{"compound": "clean β-Si3N4(0001) surface", "system": "N atom (bonded to 2 C and Sn; N-C 1.37 to 1.46 Å, N-Sn 2.10 Å) of intact adsorbed Sn(NMe2)4, adsorption density 0.67 nm⁻²", "method": "HSE06 ΔSCF on r2SCAN+rVV10 geometries", "remark": "its lab check passed, but had no case like this; the surface is metastable, as it has a lower form", "N 1s core ionization energy (relative to the vacuum level of the surface with no adsorbate, calibrated using one experimental peak) [eV]": 404.61, "N 1s CLS relative to the substrate component [eV]": 1.95}
{"compound": "AlN(10-10) fully covered with Al-NH2 and N-H groups (one NH2 per top Al, one H per top N)", "system": "surface N atom (bonded to 2 H and Al, and to Mo of the adsorbate; donating an H bond to N; level with the adsorbate-free surface's top heavy atom) beside intact adsorbed MoO2Cl2, adsorption density 1.08 nm⁻²", "method": "r2SCAN ΔSCF on r2SCAN+rVV10 geometries", "remark": "its lab check passed, but had no case like this", "N 1s core ionization energy (relative to the vacuum level of the surface with no adsorbate, calibrated using one experimental peak) [eV]": 402.66, "N 1s CLS relative to the substrate component [eV]": 1.80, "initial-state component of the N 1s binding energy shift with respect to the substrate line [eV]": 1.11, "ΔBE_final(N 1s) vs. substrate peak [eV]": 0.69}
{"compound": "HfO2(001) (monoclinic, hydroxylated, bridging OH at 7.6 nm⁻²)", "system": "N atom (in C7H11HfN; bonded to 2 C and Hf, and to Hf of the surface) of the adsorbed product of the step O-H* + O-Hf(C5H5)(NMe2)2* → (O)2Hf(C5H5)(NMe2)* + HNMe2 (earlier: HfCp(NMe2)3 binds at O-H and loses NMe2 as HNMe2), adsorption density 0.95 nm⁻²", "method": "HSE06 ΔSCF on r2SCAN+rVV10 geometries", "remark": "its lab check passed, but had no case like this; the product may have lower forms", "N 1s core ionization energy (relative to the vacuum level of the surface with no adsorbate, calibrated using one experimental peak) [eV]": 403.09}
{"compound": "non-crystalline Al2O3 carrying 7.2 OH per nm² of surface", "system": "N atom (bonded to 2 C and Hf; one of 3 alike) of intact adsorbed Hf(NEtMe)4, adsorption density 0.45 nm⁻²", "method": "PBEsol ΔSCF on r2SCAN+rVV10 geometries", "remark": "its lab check passed, but had no case like this; one small patch, and a learned potential made the glass; the surface is metastable, as it has a lower form; at best metastable, as a reacted form is lower", "N 1s core ionization energy (relative to the vacuum level of the surface with no adsorbate, calibrated using one experimental peak) [eV]": 403.07}
{"compound": "bare TiN(100)", "system": "N atom (in C10H24N3W; bonded to C and W, and to Ti of the surface) of the adsorbed product of the step W(NtBu)2(NMe2)2 → W(NtBu)2(NMe2)* + NMe2*, coverage 0.86 per nm²", "method": "PBEsol ΔSCF on r2SCAN+rVV10 geometries", "remark": "its lab check passed, but had no case like this; the product may have lower forms", "EB(N 1s) (EF = 0, calibrated to one experimental line) [eV]": 397.67, "N 1s CLS relative to the substrate component [eV]": 0.23}
{"compound": "Si(100)-(2×1), with one F on each dimer atom", "system": "N atom (in C8H24N4Zr; bonded to 2 C and Zr; one of 2 alike) of reacted Zr(NMe2)4 (split into C4H12F2N2Zr (with F2 from the slab, with no bond to the surface) and 2 × C2H6N (on Si)), coverage 0.85 per nm²", "method": "r2SCAN ΔSCF on r2SCAN+rVV10 geometries", "remark": "its lab check passed, but had no case like this; other products may be lower", "N 1s core ionization energy (relative to the vacuum level of the surface with no adsorbate, calibrated using one experimental peak) [eV]": 403.13}
{"compound": "α-cristobalite SiO2(101) with 4.9 single silanols per nm²", "system": "N atom (in C6H20N4Ta; bonded to 2 C and Ta; accepting an H bond from O) of the adsorbed product of the step O-Ta(NMe2)4* + NH3 → O-Ta(NH2)(NMe2)3* + HNMe2 (earlier: Ta(NMe2)5 binds at O-H and loses NMe2 as HNMe2), coverage 0.61 per nm²", "method": "r2SCAN ΔSCF on r2SCAN+rVV10 geometries", "remark": "its lab check passed, but had no case like this; the product may have lower forms", "N 1s core ionization energy (relative to the vacuum level of the surface with no adsorbate, calibrated using one experimental peak) [eV]": 404.17}
{"compound": "1 ML H(fcc)/Ru(0001)", "system": "N atom (bonded to 2 C and Si; N-C 1.46 to 1.47 Å, N-Si 1.72 Å) of intact adsorbed SiH2(NEt2)2, adsorption density 0.63 nm⁻²", "method": "RPBE ΔSCF on r2SCAN+rVV10 geometries", "remark": "its lab check passed, but had no case like this; at best metastable, as a reacted form is lower", "EB(N 1s) (EF = 0, calibrated to one experimental line) [eV]": 398.05}